crystal  case  functional  remark  log10 of the reaction probability per collision from the gas (300 °C, if the layer doesn't block it)
the reaction RuCp2* → Ru(Cp)* + (Cp)* on Ru(10-15) precovered with 8.9 O per nm²  1.69 nm² cell  harmonic transition-state theory on r2SCAN+rVV10//rev-vdW-DF2  the same calculation in rev-vdW-DF2 missed its lab check on clean surfaces' barriers; the layer has a lower arrangement that the search missed; the layer rearranges into a higher form than its reference, and a lower one may exist; the search may have missed a lower arrangement of the layer; may be too fast, as any rise to the separated fragments isn't counted  0.0
conversion of surface-bound H₂O to surface-bound OH and one H adatom on Ir(111) with acac preadsorbed at an areal density of 3.1 nm⁻²  1.61 nm² cell, acac: acetylacetonate  harmonic transition-state theory on RPBE//rev-vdW-DF2  the layer has a lower arrangement that the search missed; the barrier may be too high, as the path starts above the reactants' lowest state; counts from the reactant's rearranged layer; the top may be too high, as its layer is in a higher form than the reactant's; the search may have missed a lower arrangement of the layer; any barrier to entering the layer is left out  -9.8